Computed values

- C₁₄H₂₀Cl₄N₂O₄U (P1̄): r²SCAN+rVV10 number of electrons in occupied 5f states per U atom 2.7, U 5f-band center vs. VBM (occupied states) -1.84 eV, number of electrons in occupied 2p states per C atom 2.8, C 2p-band center vs. VBM (occupied states) -5.00 eV, number of electrons in occupied 2p states per O atom 4.4, O 2p-band center vs. VBM (occupied states) -3.10 eV
- Ga₂Rh₃Ti (Cmmm): r2SCAN number of electrons in occupied 3d states per Ti atom 2.7, titanium 3d band centre (filled states only, Fermi level at zero) -3.18 eV, number of electrons in occupied 4d states per Rh atom 8.4, rhodium 4d band centre (filled states only, Fermi level at zero) -3.32 eV, number of electrons in occupied 4s states per Ga atom 1.0, gallium 4s band centre (filled states only, Fermi level at zero) -8.06 eV
- Bi₂FeLa₄ (I4/mmm): r²SCAN+rVV10 number of electrons in occupied 6s states per Bi atom 1.6, bismuth 6s band centre (filled states only, Fermi level at zero) -10.81 eV, number of electrons in occupied 6p states per Bi atom 3.8, bismuth 6p band centre (filled states only, Fermi level at zero) -2.37 eV
- AgAuSe₃Te (P2₁/m): r²SCAN+rVV10 number of electrons in occupied 5p states per Te atom 4.3, tellurium 5p band centre (filled states only, Fermi level at zero) -3.11 eV, number of electrons in occupied 4p states per Se atom 4.3, selenium 4p band centre (filled states only, Fermi level at zero) -3.71 eV